First-principles data

| crystal | symmetry | case | functional | remark | Fermi contact term for ⁶⁹Ga [MHz] | axial hyperfine coupling constant b of ⁶⁹Ga (with A∥ = a + 2b) [MHz] |
|---|---|---|---|---|---|---|
| wurtzite GaN | P63mc | P on N's site next to interstitial Be, charge +1, spin 1/2, about Cs symmetry, nucleus: Ga with 4 N at 1.93 to 1.94 Å, 4.57 Å from the atom with the most spin | r2SCAN on HSE06 geometries | this charge is never the stable one; the isotropic part lacks core polarization; in a test radical the isotropic part was over 25% off the all-electron value | 64.6 | 2.46 |
| β-Ga2O3 | C2/m | Hf on Ga's site next to Li on Ga's site, charge 0, spin 1/2, on the Ga site with 6 O at a mean 2.00 Å and the Ga site with 6 O at a mean 2.00 Å, about C1 symmetry, nucleus: Ga with 6 O at 1.93 to 2.06 Å, 2.06 Å from the atom with the most spin | HSE06 | the isotropic part lacks core polarization | -44.4 | -0.45 |
| GaAs | - | substitutional Zn impurity at the Ga site complexed with a vacancy on the As sublattice, charge -1, spin 1/2, about Cs symmetry, nucleus: Ga with 3 As at 2.49 Å, with the most spin | r2SCAN on HSE06 geometries | this charge is never the stable one; the isotropic part lacks core polarization; in a test radical the isotropic part was over 25% off the all-electron value | 2103 | 69.4 |